| crystal | symmetry | method | result |
|---|---|---|---|
| rhombohedral Ga1 Nd4 Zn3 | #166 | r2SCAN meta-GGA | shear modulus 27 GPa; modulus of elasticity 70 GPa |
| monoclinic Mg2 Ru1 Si2 | #12 | isotropic Eliashberg theory in r2SCAN | isotropic Eliashberg Tc (r2SCAN) 0.2 K |